compound & case & functional & remark & Hirshfeld atomic spin moment, Pt [Bohr magnetons] & net spin moment [Bohr magnetons] \\
\hline
single platinum atom on free-standing graphene with a V2(555-777) defect & at the site where it adsorbs & r2SCAN+rVV10 & the spin state depends on the k-mesh & 0.21 & 0.95 \\